Task: estimate the r2SCAN+rVV10 result for NaZnF3 (0 1 0) (Pnma) (remark: from the mean of two faces 0.9 eV apart; about 0.6 eV more on a face of like energy).
Answer: semilocal electron affinity 2.36 eV and semilocal ionisation energy 6.99 eV

Q: What does r2SCAN+rVV10 give for orthorhombic CaHfO3 (0 1 0) (remark: from the mean of two faces 1.5 eV apart; about 1.2 eV more on a face of like energy)?
A: The semilocal electron affinity is 0.64 eV and the semilocal ionisation energy is 5.68 eV.

Q: What does r2SCAN+rVV10 give for NaInO2 (10-14) (R-3m)?
A: The semilocal electron affinity is 2.63 eV and the semilocal ionisation energy is 5.47 eV.

Task: estimate the r2SCAN+rVV10 result for the (110) surface of zinc-blende AlP (F-43m).
Answer: semilocal electron affinity 4.08 eV and semilocal ionisation energy 5.95 eV

Q: What does r2SCAN+rVV10 give for BaSeO3 (0 0 1) (P21/m) (remark: about 0.3 eV more on a face of like energy)?
A: The semilocal electron affinity is 1.57 eV and the semilocal ionisation energy is 5.73 eV.

Q: What does r2SCAN+rVV10 give for LiVMoO6 (2 0 1) (Cm)?
A: The semilocal electron affinity is 5.59 eV and the semilocal ionisation energy is 8.64 eV.

Q: What does r2SCAN+rVV10 give for Mg4ZnO5 (3 1 -2) (C2/m)?
A: The semilocal electron affinity is 0.57 eV and the semilocal ionisation energy is 5.16 eV.

Q: What does r²SCAN give for the (010) surface of NaGaSe2 (Pna21)?
A: The semilocal electron affinity is 3.32 eV and the semilocal ionisation energy is 5.81 eV.

Task: estimate the r2SCAN+rVV10 result for the (110) surface of CuV3O8 (C2/m) (remark: the crystal distorts in a learned potential).
Answer: semilocal electron affinity 6.05 eV and semilocal ionisation energy 6.26 eV

Q: What does r2SCAN+rVV10 give for Zn2NBr (1 0 0) (Pna21) (remark: a learned potential puts a cut that couldn't be used 0.06 J/m² lower)?
A: The semilocal electron affinity is 4.22 eV and the semilocal ionisation energy is 6.71 eV.

Task: estimate the r2SCAN+rVV10 result for alpha-CoV2O6 (2 0 1) (C2/m).
Answer: semilocal electron affinity 6.16 eV and semilocal ionisation energy 7.50 eV

Task: estimate the r2SCAN+rVV10 result for the (010) surface of CaPrCrO4 (Cmc21) (remark: 4f levels left out).
Answer: semilocal electron affinity 0.49 eV and semilocal ionisation energy 2.91 eV

Q: What does r2SCAN+rVV10 give for CoZrF6 (01-12) (R-3)?
A: The semilocal electron affinity is 4.94 eV and the semilocal ionisation energy is 6.86 eV.

Q: What does r2SCAN+rVV10 give for Te2O5 (0 0 1) (P21)?
A: The semilocal electron affinity is 4.99 eV and the semilocal ionisation energy is 7.62 eV.

Task: estimate the r2SCAN+rVV10 result for alpha-BiFeO3 (11-20) (remark: a learned potential puts a cut that couldn't be used 0.31 J/m² lower).
Answer: semilocal electron affinity 4.56 eV and semilocal ionisation energy 6.45 eV

Q: What does r2SCAN+rVV10 give for the (110) surface of zinc-blende GaP (F-43m)?
A: The semilocal electron affinity is 3.74 eV and the semilocal ionisation energy is 5.52 eV.
In experiments on it, the electron affinity is 3.45 eV (single crystal, (110) face, cleaved surface, approximate preliminary value, photoemission) and the ionisation energy is 5.98 eV (single crystal, (110) face, 1x1 surface).

Task: estimate the r²SCAN result for the (10-14) surface of geikielite (MgTiO3) (R-3) (remark: about 1.5 eV less on a face of like energy).
Answer: semilocal electron affinity 3.61 eV and semilocal ionisation energy 7.66 eV

Q: What does r2SCAN+rVV10 give for K2BaSnTe4 (1 1 0) (I-42m) (remark: about 1.6 eV more on a face of like energy)?
A: The semilocal electron affinity is 2.64 eV and the semilocal ionisation energy is 3.77 eV.

Q: What does r2SCAN+rVV10 give for InAlO3 (10-10) (P63/mmc)?
A: The semilocal electron affinity is 3.23 eV and the semilocal ionisation energy is 6.27 eV.

Q: What does r²SCAN give for 8H-SiC (11-20)?
A: The semilocal electron affinity is 4.01 eV and the semilocal ionisation energy is 6.15 eV.
Experiment gives SiC (6H, P63mc) an electron affinity of 3.45 eV. Experiment gives SiC (cubic, F-43m) an ionisation energy of 7 eV (photoemission threshold).

Q: What does r2SCAN+rVV10 give for Ga2GeSe (1 1 0) (I-42d)?
A: The semilocal electron affinity is 4.08 eV and the semilocal ionisation energy is 5.08 eV.

Q: What does r2SCAN+rVV10 give for the (1 0 1) facet of Ag(C5H5N)(SCN) (P212121) (remark: about 1.2 eV less on a face of like energy)?
A: The semilocal electron affinity is 2.67 eV and the semilocal ionisation energy is 5.24 eV.

Task: estimate the r2SCAN+rVV10 result for the (1 1 0) facet of thortveitite (Sc2Si2O7) (remark: about 0.6 eV more on a face of like energy).
Answer: semilocal electron affinity 2.95 eV and semilocal ionisation energy 7.92 eV

Task: estimate the r2SCAN+rVV10 result for BaTe3 (1 0 0) (P-421m).
Answer: semilocal electron affinity 4.34 eV and semilocal ionisation energy 5.44 eV

Task: estimate the r2SCAN+rVV10 result for CaGeI4 (1 0 0) (C2/m).
Answer: semilocal electron affinity 3.59 eV and semilocal ionisation energy 6.12 eV

Q: What does r2SCAN+rVV10 give for Tl2ZrTe3 (0 0 1) (P21/m)?
A: The semilocal electron affinity is 3.61 eV and the semilocal ionisation energy is 3.73 eV.

Q: What does r2SCAN+rVV10 give for InGaS3 (10-10) (P61) (remark: about 0.3 eV more on a face of like energy)?
A: The semilocal electron affinity is 3.73 eV and the semilocal ionisation energy is 6.35 eV.

Task: estimate the r2SCAN+rVV10 result for the (110) surface of Ag3InGa2Te6 (I-4).
Answer: semilocal electron affinity 4.28 eV and semilocal ionisation energy 5.13 eV

Q: What does r2SCAN+rVV10 give for the (01-12) surface of AlAsO4 (P3121)?
A: The semilocal electron affinity is 3.57 eV and the semilocal ionisation energy is 8.57 eV.

Task: estimate the r2SCAN+rVV10 result for Zr3SiO8 (0 0 1) (I-42m).
Answer: semilocal electron affinity 3.43 eV and semilocal ionisation energy 7.95 eV

Task: estimate the r²SCAN result for CaHgO2 (01-12) (R-3m).
Answer: semilocal electron affinity 2.75 eV and semilocal ionisation energy 5.57 eV

Task: estimate the r2SCAN+rVV10 result for Tl2CdGeTe4 (1 1 0) (I-42m) (remark: about 1.2 eV more on a face of like energy).
Answer: semilocal electron affinity 3.82 eV and semilocal ionisation energy 3.96 eV